Computed values

Crystal & Space group & System & Method & Remark & Result & measured \\
\hline
CaCdK2Sb2 & P-4m2, tetragonal & - & PBEsol & without LO-TO splitting & maximum zone-center phonon frequency (no LO-TO splitting) 208 cm^-1 & - \\
Ac4N2Se3 & C2/m & - & r²SCAN & - & atomic volume 30 A^3/atom & - \\
Ir2MgTa & Fm-3m, cubic & - & SG4 & - & atomic volume 15 A^3/atom & - \\
AsBa3Be3H3P2 & R3, rhombohedral & - & r²SCAN & without LO-TO splitting & maximum zone-center phonon frequency (no LO-TO splitting) 1522 cm^-1 & - \\
Mg2SiO4 & Fddd & - & r²SCAN & - & lowest Γ-point phonon frequency excluding acoustic modes (imaginary reported as negative) 68.73 cm^-1 & - \\
wurtzite zinc monoselenide & - & ε_[1-100] = +1%, uniaxial & HSE06 & - & computed bandgap energy 2.4 eV & unstrained ZnSe (wurtzite, P63mc): band gap = 2.8 eV \\
LiSeTeY & P3m1, trigonal & - & PBEsol & without LO-TO splitting & maximum zone-center phonon frequency (no LO-TO splitting) 347 cm^-1 & - \\
Co3CuTa2 & R-3m, rhombohedral & sheared by +6.75% between the [0001] and [1-100] axes & EAM (force field) & without LO-TO splitting & maximum zone-center phonon frequency (no LO-TO splitting) 419 cm^-1 & - \\
AcO6ScSe & P312, trigonal & with the lattice vectors of AcScTeO6 & HSE12+SOC & - & computed minimum direct band gap 4.189 eV & - \\
TiVW2 & Cmmm, orthorhombic & - & HSE06 & - & lowest Γ-point phonon frequency excluding acoustic modes (imaginary reported as negative) 82.28 cm^-1 & - \\
Na2S4SbSc & P2/m, monoclinic & - & PBEsol & - & atomic volume 21 A^3/atom & - \\
InGa2Al3As6 & P3m1 & - & TASK & - & computed minimum direct band gap 1.535 eV & - \\
Ca3Lu2Ni6Y & Cmmm, orthorhombic & - & vdW-DF-cx & - & mean density of states in a window of roughly ±0.4 eV centred on E_F 0.617 states/eV per atom & - \\
LaYSbN2 & I4mm & - & vdW-DF2 & - & mean density of states in a window of roughly ±0.2 eV centred on E_F 1.014 states/eV per atom & - \\
CuNbPdRu & Pmmm, orthorhombic & with the lattice vectors of NbRuNiCu & PBEsol+DMFT & - & long-time d-shell moment in the paramagnet (maximum over sites) 0.085 μ_B; maximum equal-time d-shell moment 1.714 μ_B; ratio of the quasiparticle effective mass to the band mass 1.089 & - \\
ordered Mg0.2Cd0.8S & Imm2, orthorhombic & - & PBEsol & - & formation energy from the elements -0.8 eV atom⁻¹ & - \\